Calculated properties

- KNaRuCl₆ (space group P3̄1c), Mössbauer hyperfine parameters of 99Ru: r²SCAN+rVV10 chemical isomer shift of Ru relative to ruthenium metal -0.38 mm/s, ruthenium nuclear quadrupole coupling e²Qq 1.66 mm/s, principal EFG component V_zz at the Ru site 21.5 ×10²¹ V/m², Ru quadrupolar asymmetry parameter η_Q 0.05
- Y₃Ru₂Cu (space group P4/mmm), Mössbauer hyperfine parameters of 99Ru: DFT-r2SCAN chemical isomer shift of Ru relative to ruthenium metal -0.12 mm/s, ruthenium nuclear quadrupole coupling e²Qq 0.20 mm/s, principal EFG component V_zz at the Ru site 2.61 ×10²¹ V/m², Ru quadrupolar asymmetry parameter η_Q 0.00
- Fe₂RuI₈ (space group C2/m), Mössbauer hyperfine parameters of 99Ru: r²SCAN+rVV10 chemical isomer shift of Ru relative to ruthenium metal -0.84 mm/s, ruthenium nuclear quadrupole coupling e²Qq -0.43 mm/s, principal EFG component V_zz at the Ru site -5.52 ×10²¹ V/m², Ru quadrupolar asymmetry parameter η_Q 0.61
- Y5RuSn2 (space group Pnma), 99Ru Mössbauer spectrum: DFT-r2SCAN chemical isomer shift of Ru relative to ruthenium metal 0.33 mm/s, ruthenium nuclear quadrupole coupling e²Qq -0.76 mm/s, principal EFG component V_zz at the Ru site -9.80 ×10²¹ V/m², Ru quadrupolar asymmetry parameter η_Q 0.71
- La₃Ru₈P₈ (space group P4/mmm), Mössbauer hyperfine parameters of 99Ru: DFT-r2SCAN chemical isomer shift of Ru relative to ruthenium metal -0.39 mm/s, ruthenium nuclear quadrupole coupling e²Qq 0.43 mm/s, principal EFG component V_zz at the Ru site 5.57 ×10²¹ V/m², Ru quadrupolar asymmetry parameter η_Q 0.19
- RuS₃Cl₈ (space group P1̄), Mössbauer hyperfine parameters of 99Ru: r²SCAN+rVV10 chemical isomer shift of Ru relative to ruthenium metal -0.41 mm/s, ruthenium nuclear quadrupole coupling e²Qq -0.46 mm/s, principal EFG component V_zz at the Ru site -5.97 ×10²¹ V/m², Ru quadrupolar asymmetry parameter η_Q 0.15
- FeRuIrAl (space group F4̄3m), Mössbauer hyperfine parameters of 99Ru: DFT-r2SCAN chemical isomer shift of Ru relative to ruthenium metal -0.42 mm/s, ruthenium nuclear quadrupole coupling e²Qq 0.00 mm/s
- RuB (space group P63/mmc), 99Ru Mössbauer spectrum: DFT-r2SCAN chemical isomer shift of Ru relative to ruthenium metal -0.23 mm/s, ruthenium nuclear quadrupole coupling e²Qq -0.45 mm/s, principal EFG component V_zz at the Ru site -5.81 ×10²¹ V/m², Ru quadrupolar asymmetry parameter η_Q 0.00
- MnRuAl₂ (space group P4/mmm), Mössbauer hyperfine parameters of 99Ru: DFT-r2SCAN chemical isomer shift of Ru relative to ruthenium metal -0.43 mm/s, ruthenium nuclear quadrupole coupling e²Qq -0.37 mm/s, principal EFG component V_zz at the Ru site -4.76 ×10²¹ V/m², Ru quadrupolar asymmetry parameter η_Q 0.46
- RbSrRu₂O₈ (space group C2/m), Mössbauer hyperfine parameters of 99Ru: DFT-r2SCAN chemical isomer shift of Ru relative to ruthenium metal 0.61 mm/s, ruthenium nuclear quadrupole coupling e²Qq -0.22 mm/s, principal EFG component V_zz at the Ru site -2.90 ×10²¹ V/m², Ru quadrupolar asymmetry parameter η_Q 0.01
- TaVRu (space group P4/nmm), Mössbauer hyperfine parameters of 99Ru: DFT-r2SCAN chemical isomer shift of Ru relative to ruthenium metal 0.04 mm/s, ruthenium nuclear quadrupole coupling e²Qq -0.14 mm/s, principal EFG component V_zz at the Ru site -1.79 ×10²¹ V/m², Ru quadrupolar asymmetry parameter η_Q 0.00
- URuSb2 (space group P4/nmm), 99Ru Mössbauer spectrum: DFT-r2SCAN chemical isomer shift of Ru relative to ruthenium metal -0.51 mm/s, ruthenium nuclear quadrupole coupling e²Qq -0.27 mm/s, principal EFG component V_zz at the Ru site -3.43 ×10²¹ V/m², Ru quadrupolar asymmetry parameter η_Q 0.00
- Ru₂HfGe (space group Fm3̄m), Mössbauer hyperfine parameters of 99Ru: DFT-r2SCAN chemical isomer shift of Ru relative to ruthenium metal -0.56 mm/s, ruthenium nuclear quadrupole coupling e²Qq 0.00 mm/s
- CaY₃Ru (space group C2/m), Mössbauer hyperfine parameters of 99Ru: DFT-r2SCAN chemical isomer shift of Ru relative to ruthenium metal 0.22 mm/s, ruthenium nuclear quadrupole coupling e²Qq 0.49 mm/s, principal EFG component V_zz at the Ru site 6.28 ×10²¹ V/m², Ru quadrupolar asymmetry parameter η_Q 0.86
- Ti₂Ta₈Ru (space group C2/m), Mössbauer hyperfine parameters of 99Ru: DFT-r2SCAN chemical isomer shift of Ru relative to ruthenium metal 0.07 mm/s, ruthenium nuclear quadrupole coupling e²Qq 0.08 mm/s, principal EFG component V_zz at the Ru site 1.02 ×10²¹ V/m², Ru quadrupolar asymmetry parameter η_Q 0.66
- CuRuI₆ (space group C2/m), Mössbauer hyperfine parameters of 99Ru: r²SCAN+rVV10 chemical isomer shift of Ru relative to ruthenium metal -0.65 mm/s, ruthenium nuclear quadrupole coupling e²Qq 0.66 mm/s, principal EFG component V_zz at the Ru site 8.49 ×10²¹ V/m², Ru quadrupolar asymmetry parameter η_Q 0.10
- RuC3O3Br2 (space group C2/m), 99Ru Mössbauer spectrum: r²SCAN+rVV10 chemical isomer shift of Ru relative to ruthenium metal -0.11 mm/s, ruthenium nuclear quadrupole coupling e²Qq -0.37 mm/s, principal EFG component V_zz at the Ru site -4.77 ×10²¹ V/m², Ru quadrupolar asymmetry parameter η_Q 0.05
- Ba₄RuCuZn₂ (space group P6̄m2), Mössbauer hyperfine parameters of 99Ru: r²SCAN+rVV10 chemical isomer shift of Ru relative to ruthenium metal -0.11 mm/s, ruthenium nuclear quadrupole coupling e²Qq 0.35 mm/s, principal EFG component V_zz at the Ru site 4.46 ×10²¹ V/m², Ru quadrupolar asymmetry parameter η_Q 0.00
- CrNiRu (space group P21/m), 99Ru Mössbauer spectrum: DFT-r2SCAN chemical isomer shift of Ru relative to ruthenium metal 0.06 mm/s, ruthenium nuclear quadrupole coupling e²Qq 0.15 mm/s, principal EFG component V_zz at the Ru site 1.87 ×10²¹ V/m², Ru quadrupolar asymmetry parameter η_Q 0.19
- La12Ru6Bi (space group Im-3), 99Ru Mössbauer spectrum: DFT-r2SCAN chemical isomer shift of Ru relative to ruthenium metal 0.07 mm/s, ruthenium nuclear quadrupole coupling e²Qq 0.47 mm/s, principal EFG component V_zz at the Ru site 6.03 ×10²¹ V/m², Ru quadrupolar asymmetry parameter η_Q 0.98
- CaRuO3 (space group Cmcm), 99Ru Mössbauer spectrum: DFT-r2SCAN chemical isomer shift of Ru relative to ruthenium metal -0.22 mm/s, ruthenium nuclear quadrupole coupling e²Qq 1.00 mm/s, principal EFG component V_zz at the Ru site 12.9 ×10²¹ V/m², Ru quadrupolar asymmetry parameter η_Q 0.05
- Y₂Ru₂In (space group Immm), Mössbauer hyperfine parameters of 99Ru: DFT-r2SCAN chemical isomer shift of Ru relative to ruthenium metal 0.05 mm/s, ruthenium nuclear quadrupole coupling e²Qq 0.08 mm/s, principal EFG component V_zz at the Ru site 0.99 ×10²¹ V/m², Ru quadrupolar asymmetry parameter η_Q 0.79
- RuInSn (space group P4/nmm), Mössbauer hyperfine parameters of 99Ru: DFT-r2SCAN chemical isomer shift of Ru relative to ruthenium metal -0.69 mm/s, ruthenium nuclear quadrupole coupling e²Qq -0.02 mm/s, principal EFG component V_zz at the Ru site -0.27 ×10²¹ V/m², Ru quadrupolar asymmetry parameter η_Q 0.00
- Tl2Ru2O7 (space group Fd-3m), 99Ru Mössbauer spectrum: DFT-r2SCAN chemical isomer shift of Ru relative to ruthenium metal -0.15 mm/s, ruthenium nuclear quadrupole coupling e²Qq -0.98 mm/s, principal EFG component V_zz at the Ru site -12.6 ×10²¹ V/m², Ru quadrupolar asymmetry parameter η_Q 0.19